DFT results

r2SCAN predicts that amorphous SiO2 sandwiched between Ru(0001) electrodes, with extra oxygen at an areal density of 1.1 atoms/nm² (remark: one small model of the interface) has an areal density of electrons transferred to the electrode (Bader) of -1.57 per nm².